Calculated properties

| formula | symmetry | case | theory | remark | result |
|---|---|---|---|---|---|
| amorphous In-Ga oxide (In:Ga = 1:1) | - | O atom (neighbours Ga at 1.80 Å (which has 4 O), In at 2.07 Å (6 O), In at 2.20 Å (4 O); 2.87 Å from the defect) at an O vacancy with one H 2.6 Å away (charge -1; as H on metal; the missing O was bonded to 2 In and 1 Ga; the metals nearest to the vacant site are Ga at 1.6 Å, In at 1.9 Å, In at 2.0 Å, Ga at 3.6 Å and In at 3.7 Å) | LAK ΔSCF on r²SCAN geometries | not checked against measurements; a learned potential made the glass; metals trap two of the electrons, and in HSE06 such forms are almost never as stable as charge +1; without the cell's charged background, about 0.2 eV higher per unit of positive charge | core-level O 1s binding-energy shift (relative to its element's mean in the defect-free film) 0.17 eV |
| fluorinated m-HfO$_2$($\bar{1}$11), F areal density 18.3 × 10¹⁴ cm⁻² | - | top Hf atom (originally bonded to 6 F; already out on the surface, 6.3 Å from its lattice site) carrying 1 H (the surface has 1 F fewer), 1.31 nm² cell of a rebuilt version of the surface | r²SCAN+rVV10 | the surface has many rebuilt forms, and lower ones may exist; the surface is metastable, as it has a lower form | Bader charge of the Hf atom 2.79 e; outward displacement of the Hf atom -1.32 Å; length of the Hf atom's shortest bond to the surface 2.06 Å; number of the Hf atom's remaining bonds to the surface 3 |
| cubic Y2O3 | Ia-3 | N on O's site next to Si on Y's site, charge +4, C1 symmetry | RPBE at r²SCAN's lattice | - | mean distance from Si to 3 O neighbours (for the defect's Si) 1.649 Å; mean distance from N to 2 O neighbours (for the defect's N) 1.482 Å |
| RhSi | Pnma | free-standing 1.28 nm thick (001) film, 16 atomic layers, both faces Si-terminated and cut 0.93 Å above the next Rh layer | RPBE on rescaled r²SCAN geometries | this method missed its lab check on elements' work functions | work function 4.62 eV |
| adsorbate-free ZnO(10$\bar{1}$0) (wurtzite) | - | recoil ejection of O from the surface, one run with a 9.661 eV kick on the outermost O, 3-fold O-Zn bonded to the surface, 50° from the outward normal at a random open azimuth, 1.34 nm² surface cell at 0 K | r²SCAN molecular dynamics | may be off, as the trajectory didn't conserve energy well | magnetic moment within the O's atomic spheres (at 7.75 fs) 0.00 μB; magnetic moment within the O's atomic spheres (at 15.37 fs) 0.00 μB; magnetic moment within the O's atomic spheres (at 25.42 fs) 1.02 μB; magnetic moment within the O's atomic spheres (at 36.67 fs) 1.19 μB; magnetic moment within the O's atomic spheres (at 52.91 fs) 1.34 μB; magnetic moment within the O's atomic spheres (at 74.55 fs) 1.51 μB |
| Si | Fd-3m | interstitial Ta at the perfect 60° dislocation, Burgers vector 1/2⟨110⟩, line along ⟨110⟩, glide plane (111), core structure: glide set, with a 5/7 ring and its core atoms paired along the line, one defect per 15.4 Å of line | r2SCAN | not checked against measurements | transition level above the bulk valence band (+2/+1, in the bulk) 0.13 eV; transition level above the bulk valence band (+1/0, in the bulk) 0.27 eV; transition level above the bulk valence band (0/-1, in the bulk) 0.65 eV |
| a-In–Ga–Zn–O with cation ratio In:Ga:Zn = 5:1:3 | - | O atom (bonded to 3 In and 1 Zn; 3.34 Å from the defect) at an O vacancy holding one H (charge -1; as H on metal; the missing O was bonded to 3 In and 1 Zn; nearest metals In at 2.0 Å, In at 2.0 Å, Zn at 2.3 Å, In at 2.5 Å and In at 3.7 Å) | r2SCAN | such values missed their lab check; a learned potential made the glass; it may ionize in a larger cell; metals trap two of the electrons, and in HSE06 such forms are almost never as stable as charge +1 | quadrupole coupling C_Q of ¹⁷O -2.88 MHz; field-gradient asymmetry η 0.36 |
| a-In–Ga–Zn–O with cation ratio In:Ga:Zn = 2:1:3 | - | O atom (bonded to 1 In and 2 Zn; 3.39 Å from the defect) at interstitial H (charge +1; as a hydroxyl; nearest metals Ga at 2.2 Å, Zn at 2.4 Å, Zn at 2.6 Å, Ga at 2.9 Å and In at 2.9 Å) | r2SCAN | not checked against measurements; a learned potential made the glass; without the cell's charged background, about 0.2 eV higher per unit of positive charge; with the core hole its sign may differ | initial-state O 1s binding-energy shift (relative to its element's mean in the defect-free film) -0.62 eV; initial-state O 1s binding-energy shift (relative to the same atom without the defect) 0.05 eV |
| aqueous half-reaction [Cu(C$_2$H$_6$O$_2$)(H$_2$O)$_5$]²⁺ + e⁻ ⇌ [Cu(C$_2$H$_6$O$_2$)(H$_2$O)$_2$]⁺ + 3 H$_2$O | - | ligand, in any protonation state: ethylene glycol | ωB97M-V/SMD//B3LYP-D4 with 12 explicit outer waters | the method's mean absolute error on like measurements is 0.19 V; a species often fell apart among outer waters | standard reduction potential vs SHE 0.23 V |
| initially bare GaAs(110), after adsorbing 17.7 Br per nm² | - | 1.35 nm² cell | r²SCAN+rVV10 | a lower structure may exist; a rebuilt layer, which a real surface needn't reach; this method missed its lab check on level shifts | highest occupied level of the slab's upper half (relative to vacuum) -6.15 eV; lowest unoccupied level of the slab's upper half (relative to vacuum) -4.88 eV |
| H in place of one N atom 2.4 Å below the N-terminated ε-TaN(10-11) surface | - | - | r²SCAN+rVV10 on rescaled rev-vdW-DF2 geometries | the same calculation in rev-vdW-DF2 missed its lab check on pure metals; metastable, as the impurity lies lower away from the site | substitution energy (H taken from gaseous ½ H2, N returned to gaseous NH3 minus 3/2 H2) 2.59 eV; segregation energy (from the like site 4.8 Å deep, negative if this site is favored) -0.51 eV |
| otherwise bare GaN(10$\bar{1}$0) | - | reaction NH3(g) + C2H5* → NH2* + C2H6(g) (exchange with a surface group; the molecule's H atom bonds to the surface group's C atom, and the rest of the molecule stays on the surface) at a surface Ga atom, neighbouring N site occupied by H, cell area 1.32 nm² | r²SCAN+rVV10 | - | Bader charge of the reacting Ga atom at the transition state 1.65 e; Bader charge of the reacting C atom at the transition state -0.38 e; Bader charge of the reacting N atom at the transition state -1.26 e; Bader charge of the reacting H atom at the transition state 0.32 e |